Simulation summary

trigonal Cd3 Se1 Te2 [#156] ([0001] axis strained uniaxially by -3.6%) was studied in bond-order (force field), where its lowest optical phonon frequency at Γ (imaginary shown as negative) equals 38.58 1/cm.